First-principles data

Calculations on a (001) slab of monoclinic SrCuMnTe$_3$ (P2$_1$/m, #11) (9.0 Å film) with HISS yield a net spin moment of 0.69 μB per atom.

With r2SCAN, we obtain for the (001) surface of CoPd2 (I4/mmm) (16.6 Å film) a net spin moment of 0.91 μB per atom.